Computed values

## Er1 Pd1 Sb1 in F-43m, cubic
r2SCAN shifted to the HSE06 gap results
589 nm absorption coefficient due to k-conserving transitions: 30 per μm
ideal solar cell efficiency η (thickness L = 0.5 μm, direct absorption): 5.4 %

## pyrite-type PtP2 in Pa-3
r2SCAN shifted to the HSE06 gap results
589 nm absorption coefficient due to k-conserving transitions: 0.00 per μm
ideal solar cell efficiency η (thickness L = 0.5 μm, direct absorption): 15.3 %

## Hg1 S1 in I-43m, cubic
r2SCAN+rVV10 shifted to the HSE06 gap results
589 nm absorption coefficient due to k-conserving transitions: 9.3 per μm
ideal solar cell efficiency η (thickness L = 0.5 μm, direct absorption): 29.0 %

## Mo1 O7 P2 in Pa-3, cubic
r2SCAN+U shifted to the HSE06 gap results
589 nm absorption coefficient due to k-conserving transitions: 4.1 per μm
ideal solar cell efficiency η (thickness L = 0.5 μm, direct absorption): 20.7 %

## Am1 Fe1 O6 Sr2 in Fm-3m, cubic
r2SCAN+U shifted to the HSE06 gap results
589 nm absorption coefficient due to k-conserving transitions: 0.00 per μm
ideal solar cell efficiency η (thickness L = 0.5 μm, direct absorption): 4.9 %

## Cl6 Cs2 Ge1 Hg1 in Fm-3m, cubic
r2SCAN+rVV10 shifted to the HSE06 gap results
589 nm absorption coefficient due to k-conserving transitions: 0.00 per μm
ideal solar cell efficiency η (thickness L = 0.5 μm, direct absorption): 8.0 %

## Fe1 K2 Np1 O6 in Fm-3m, cubic
r2SCAN+U shifted to the HSE06 gap results
589 nm absorption coefficient due to k-conserving transitions: 0.00 per μm
ideal solar cell efficiency η (thickness L = 0.5 μm, direct absorption): 3.0 %

## Ag1 F6 Hf1 in Fm-3m, cubic
r2SCAN shifted to the HSE06 gap results
589 nm absorption coefficient due to k-conserving transitions: 0.00 per μm
ideal solar cell efficiency η (thickness L = 0.5 μm, direct absorption): 9.5 %